* H12CuSnN2O6 [P-1, No. 2], +1.5% biaxial strain in the (100) plane: rev-vdW-DF2 (remark: doubtful) reciprocal of the direction-averaged inverse hole effective mass 3.570 m_e
* PbSO4 (lead sulfate) [Pmn21, No. 31]: r2SCAN+rVV10 reciprocal of the direction-averaged inverse hole effective mass 0.675 m_e, GH 16.38 GPa, aggregate Young's modulus Y (VRH) 44.53 GPa
* KLaTi2O6 [Pmm2, No. 25]: mBJ (remark: doubtful) reciprocal of the direction-averaged inverse hole effective mass 1.504 m_e
* YGa2AlN4 [R3m, No. 160]: r2SCAN+SOC (remark: doubtful) reciprocal of the direction-averaged inverse hole effective mass 0.557 m_e
* Ba2LaNbO6 [C2/m, No. 12], -1% biaxial strain in the (100) plane: PW91 (remark: doubtful) reciprocal of the direction-averaged inverse hole effective mass 1.843 m_e
* NaYbS2 [R-3m]: mBJ+SOC (remark: 4f levels left out) reciprocal of the direction-averaged inverse hole effective mass 0.731 m_e
* Zn2As2O7 (zinc pyroarsenate) [C2/m, No. 12], +2.4% biaxial strain in the (010) plane: PBE reciprocal of the direction-averaged inverse hole effective mass 1.587 m_e, elastic strain energy 5.868 meV per atom, mean in-plane stress σ∥ (positive = tensile) 3.398 GPa
* ordered W0.5Mo0.5SSe [P3m1, No. 156], at 0.5 GPa: PBE reciprocal of the direction-averaged inverse hole effective mass 0.782 m_e
* MgO (magnesium oxide), +1% biaxial strain in the (001) plane: r²SCAN reciprocal of the direction-averaged inverse hole effective mass 0.897 m_e, elastic strain energy 1.791 meV per atom, mean in-plane stress σ∥ (positive = tensile) 3.360 GPa
* ordered Hf0.5Zr0.5O2 [R-3m, No. 166]: PBEsol reciprocal of the direction-averaged inverse hole effective mass 0.708 m_e
* OICl [R-3]: r2SCAN+rVV10 reciprocal of the direction-averaged inverse hole effective mass 1.159 m_e
* ordered Ga0.25Al0.75N [Pm, No. 6], +3.6% shear strain between [100] and [010]: PBEsol reciprocal of the direction-averaged inverse hole effective mass 0.726 m_e, elastic strain energy 4.475 meV per atom, shear stress 3.727 GPa
* ordered In0.5Ga1.5O3 [Cm, No. 8], at 12 GPa: PBE (remark: doubtful) reciprocal of the direction-averaged inverse hole effective mass 0.908 m_e
* SnGe4Si7 [Cm, No. 8], +0.75% uniaxial strain along [010]: LDA reciprocal of the direction-averaged inverse hole effective mass 0.152 m_e
* cubic perovskite AlBiO3, at 10 GPa: PBEsol+D3 (remark: doubtful) reciprocal of the direction-averaged inverse hole effective mass 1.224 m_e
* ordered TiSn0.5Si0.5O4 [Pmmm, No. 47], at 8 GPa: r²SCAN reciprocal of the direction-averaged inverse hole effective mass 1.820 m_e
* SiO2 [P6422], +4.5% biaxial strain in the (0001) plane, other dimensions held: PBEsol (remark: doubtful) reciprocal of the direction-averaged inverse hole effective mass 2.711 m_e
* CSiO4 [I41md, No. 109], +2.4% uniaxial strain along [110], other dimensions held: mBJ reciprocal of the direction-averaged inverse hole effective mass 2.801 m_e
* YIn2N3 [Immm], on the lattice of YSc2N3: PBE reciprocal of the direction-averaged inverse hole effective mass 0.465 m_e
* K4BiNbCl12 [R-3m, No. 166]: PW91 reciprocal of the direction-averaged inverse hole effective mass 2.255 m_e
* ScSbTe3 [P3m1, No. 156]: LDA reciprocal of the direction-averaged inverse hole effective mass 0.680 m_e
* ScInGa2O6 [R3]: PBE (remark: doubtful) reciprocal of the direction-averaged inverse hole effective mass 1.982 m_e
* Sc5AlN6 [R32, No. 155]: r²SCAN reciprocal of the direction-averaged inverse hole effective mass 0.392 m_e
* Hf3ZrO8 [Pmm2]: PBE (remark: doubtful) reciprocal of the direction-averaged inverse hole effective mass 1.250 m_e
* CaAl2HfO6 [R32]: LDA reciprocal of the direction-averaged inverse hole effective mass 0.923 m_e
* VFeBi [F-43m, No. 216]: PBEsol reciprocal of the direction-averaged inverse hole effective mass 1.079 m_e, GH 33.56 GPa, aggregate Young's modulus Y (VRH) 93.97 GPa, elastic constant C11 266.1 GPa, elastic constant C12 102.0 GPa
* Ge4SSe3 [Pm], -0.5% biaxial strain in the (001) plane: rev-vdW-DF2 (remark: doubtful) reciprocal of the direction-averaged inverse hole effective mass 0.467 m_e
* ZnPb3O4 [P4mm, No. 99], +1% uniaxial strain along [100]: PBE+D3 reciprocal of the direction-averaged inverse hole effective mass 1.988 m_e, elastic strain energy 0.032 meV per atom, σ_uniaxial (tensile > 0) 0.016 GPa
* ordered Ge1.5Si1.5N4 [Cc, No. 9], at 20 GPa: r²SCAN (remark: doubtful) reciprocal of the direction-averaged inverse hole effective mass 1.378 m_e
* AlNbO4 [Cmmm], +2% biaxial strain in the (001) plane: rSCAN reciprocal of the direction-averaged inverse hole effective mass 1.802 m_e
* Na2KTlF6 [Fm-3m, No. 225]: MS2 reciprocal of the direction-averaged inverse hole effective mass 1.931 m_e
* ordered Ba0.5Sr0.5Hf0.5Zr0.5O3 [Pmmm, No. 47], -0.5% uniaxial strain along [001]: LDA (remark: doubtful) reciprocal of the direction-averaged inverse hole effective mass 1.189 m_e